MnS (manganese sulfide), slab cut parallel to the (001) plane, thickness ≈ 12 Å by DFT (PBE) (remark: not the ground state) -> DOS within ~0.2 eV of E_F 0.606 states/eV per atom, spin polarisation near the Fermi level -22.23 %, largest atomic spin magnetic moment 3.954 μ_B
ω-zirconium (P6/mmm) by DFT (PBEsol) -> DOS within ~0.2 eV of E_F 0.966 states/eV per atom
2H-TaS2 (P63/mmc), sheet, 2 layers by DFT (PBE) -> DOS within ~0.2 eV of E_F 0.745 states/eV per atom
PdAuSn8 (C222), (010) face, 11.6 Å thick by DFT (PBE) (remark: doubtful) -> DOS within ~0.2 eV of E_F 0.445 states/eV per atom
BaZn2 (Imma) by DFT (PBE) -> DOS within ~0.2 eV of E_F 0.669 states/eV per atom
TaTiRu2 (P4/mmm), (110) face, 6.5 Å thick by PW91 (remark: doubtful) -> DOS within ~0.2 eV of E_F 0.761 states/eV per atom
Ir2P (diiridium phosphide), slab cut parallel to the (111) plane, approximately 10 Å thick, with Rh on the outermost Ir sites by optB88-vdW -> DOS within ~0.2 eV of E_F 0.357 states/eV per atom
NbSiC2 (R3m), (11-20) face, 9.6 Å thick by optB88-vdW -> DOS within ~0.2 eV of E_F 0.330 states/eV per atom